Calculated properties

Compound; Space group; Method; Remark; Result
cadmium beryllium sulfide Cd3BeS4; P-43m; r2SCAN; -; bulk modulus B 68 GPa
sodium lithium neptunium selenide NaLiNpSe3; P21/m; r²SCAN+rVV10; -; "size of the Li NMR quadrupolar coupling C_Q 0.038 MHz; highest ν_NQR(Li) 0.020 MHz"
ZnFeVO4; C2/m; r²SCAN+U shifted to the HSE06 gap; -; "calculated blueshift of the absorption onset from the bandgap 0.09 eV; E_onset (direct absorption, α = 10/μm) 2.40 eV; absorption coefficient at 589 nm from direct transitions 6.7 per μm; ideal solar cell efficiency for a 0.5 μm thick absorber with direct absorption only 24.2 %"
tin vanadium bromide Sn3VBr8; R-3m; r²SCAN+U+rVV10; -; magnetic moment 0.00 μB/atom
Ba4As2Se; Fd-3m; r²SCAN+rVV10; -; "electron effective mass for density of states calculations 0.43 m_0; effective density of states in the conduction band at 300 K 7e+18 cm^-3; energy separation to the next conduction band 0.54 eV; hole effective mass 5.7 m_0; hole DOS mass m_dh 8.6 m_0; hole effective density of states (Nv) at 300 K 6.3e+20 cm^-3"
C8H18F6O6P2S2; R-3m; r²SCAN+rVV10 shifted to the HSE06 gap; -; "E_onset (direct absorption, α = 1/μm) 7.69 eV; calculated blueshift of the absorption onset from the bandgap 0.87 eV; E_onset (direct absorption, α = 10/μm) 9.01 eV; absorption coefficient at 589 nm from direct transitions 0.00 per μm; ideal solar cell efficiency for a 0.5 μm thick absorber with direct absorption only 0.0 %"
intermetallic Mg5Ga4; C2/m; r2SCAN; -; "imaginary part of the interband dielectric function at 0.5 eV 97; imaginary part of the interband dielectric function at 0.75 eV 49; imaginary part of the interband dielectric function at 1 eV 30; imaginary part of the interband dielectric function at 1.25 eV 27; imaginary part of the interband dielectric function at 1.5 eV 27; imaginary part of the interband dielectric function at 2 eV 28"
intermetallic ZrNbIn2; P4/mmm; r2SCAN; metallic, and in good metals electrons carry most of the heat; "Pugh ratio (K/G) 2.13; v_l 4.78 km/s; shear wave velocity 2.56 km/s; mean sound velocity v_m 2.86 km/s; Debye characteristic temperature 311 K; amorphous limit of the lattice thermal conductivity 0.73 W/(m K)"
GaVO3; P21/m; r²SCAN+U; -; "11 component of the elastic stiffness tensor in Voigt notation 310 GPa; 12 component of the elastic stiffness tensor in Voigt notation 68.6 GPa; 13 component of the elastic stiffness tensor in Voigt notation 44.9 GPa; 22 component of the elastic stiffness tensor in Voigt notation 259 GPa; 23 component of the elastic stiffness tensor in Voigt notation 71.7 GPa; 33 component of the elastic stiffness tensor in Voigt notation 215 GPa"
intermetallic MgAgSn; I4/mmm; r2SCAN; -; "dip position in the reflection spectrum 490 nm; R at the reflectance dip 74 %"
zirconium niobium carbide Zr3NbC4; Cmmm; r2SCAN; -; density of states at the Fermi level 0.21 per eV per atom
intermetallic SrMgZrPt2; I-4m2; r2SCAN; -; "imaginary part of the interband dielectric function at 0.5 eV 57; imaginary part of the interband dielectric function at 0.75 eV 34; imaginary part of the interband dielectric function at 1 eV 25; imaginary part of the interband dielectric function at 1.25 eV 15; imaginary part of the interband dielectric function at 1.5 eV 14; imaginary part of the interband dielectric function at 2 eV 14"
intermetallic YMn3Pd12; P4/mmm; r2SCAN; -; "11 component of the elastic stiffness tensor in Voigt notation 194 GPa; 12 component of the elastic stiffness tensor in Voigt notation 131 GPa; 13 component of the elastic stiffness tensor in Voigt notation 135 GPa; 33 component of the elastic stiffness tensor in Voigt notation 192 GPa; 44 component of the elastic stiffness tensor in Voigt notation 78.7 GPa; 66 component of the elastic stiffness tensor in Voigt notation 75.2 GPa"
BaBiO(BO3); C2/m; r2SCAN; -; "principal component of the electric field gradient at the barium site -2.97 ×10²¹ V/m²; Ba-site field-gradient asymmetry parameter 0.74; size of the Ba NMR quadrupolar coupling C_Q 16.9 MHz; highest ν_NQR(Ba) 9.22 MHz; principal component of the electric field gradient at the bismuth site -86.8 ×10²¹ V/m²; Bi-site field-gradient asymmetry parameter 0.39"
intermetallic ZrRu6Ga5; Cmmm; r2SCAN; -; "nearest-neighbour bond length d(Ru–Ga) 2.56 Å; nearest-neighbour bond length d(Zr–Ru) 2.70 Å"
hafnium titanium cobalt telluride Hf3Ti3CoTe2; P-62m; r2SCAN; metallic, and in good metals electrons carry most of the heat; "Pugh ratio (K/G) 1.86; v_l 4.79 km/s; shear wave velocity 2.68 km/s; mean sound velocity v_m 2.98 km/s; Debye characteristic temperature 335 K; amorphous limit of the lattice thermal conductivity 0.80 W/(m K)"
C10H16AgF6N4P; C2/c; r²SCAN+rVV10; -; "nearest-neighbour bond length d(C–H) 1.08 Å; nearest-neighbour bond length d(C–N) 1.35 Å; nearest-neighbour bond length d(P–F) 1.61 Å; nearest-neighbour bond length d(Ag–C) 2.07 Å"
RbK2DyV2O8; P-3m1; r2SCAN; -; "m_h* (ab plane) 3.5 m_0; c-axis hole mass m_h,c 3.6 m_0"
intermetallic Rh8Zn; I4/mmm; r2SCAN; -; "11 component of the elastic stiffness tensor in Voigt notation 415 GPa; 12 component of the elastic stiffness tensor in Voigt notation 134 GPa; 13 component of the elastic stiffness tensor in Voigt notation 183 GPa; 33 component of the elastic stiffness tensor in Voigt notation 374 GPa; 44 component of the elastic stiffness tensor in Voigt notation 147 GPa; 66 component of the elastic stiffness tensor in Voigt notation 86.1 GPa"
BaCdScF7; Cmcm; r²SCAN shifted to the HSE06 gap; -; "n (E ∥ a, λ = 589 nm) 1.59; b-axis refractive index at 589 nm 1.58; refractive index along the c axis at 589 nm 1.57"
intermetallic CrCoAl5; P4/mmm; r2SCAN; -; cell volume per atom 14.8 A^3/atom
intermetallic TaRhGa; P-62m; r2SCAN; metallic, and in good metals electrons carry most of the heat; "carrier thermal conductivity LσT at 300 K calculated with PBEsol 9.2 W/(m K); Pugh ratio (K/G) 2.31; v_l 5.19 km/s; shear wave velocity 2.72 km/s; mean sound velocity v_m 3.04 km/s; Debye characteristic temperature 365 K; amorphous limit of the lattice thermal conductivity 0.96 W/(m K)"
intermetallic La12Fe2In3; I4/mmm; r2SCAN; -; density of states at the Fermi level 0.90 per eV per atom
intermetallic BaMg12; I4/mmm; r2SCAN; metallic, and in good metals electrons carry most of the heat; "Pugh ratio (K/G) 1.36; v_l 5.61 km/s; shear wave velocity 3.42 km/s; mean sound velocity v_m 3.78 km/s; Debye characteristic temperature 382 K; amorphous limit of the lattice thermal conductivity 0.80 W/(m K)"